rev-vdW-DF2 predicts that solid Al(C4H11N)(Me)Cl2 (C4H11N has SMILES CC(C)(C)N) (molecular crystal, P212121, Z = 4 (primitive cell)) has a mean Al-Cl bond length of 2.188 Å, a mean Al-C bond length of 1.951 Å, a mean Al-N bond length of 1.988 Å, a shortest non-bonded Cl...H distance between molecules of 2.57 Å, a minimum intermolecular H–H distance of 2.28 Å and a shortest non-bonded C...H distance between molecules of 2.91 Å.
rev-vdW-DF2 predicts that solid Al2(dmae)2Cl4 (molecular crystal, space group P21/c, 2 formula units per primitive cell, hypothetical packing copied from the Ga analogue) has a mean Al-Cl bond length of 2.193 Å, a mean Al-O bond length of 1.864 Å, a mean Al-N bond length of 2.077 Å, a minimum intermolecular H–H distance of 2.04 Å, a shortest non-bonded Cl...H distance between molecules of 2.72 Å and a shortest non-bonded C...H distance between molecules of 2.95 Å.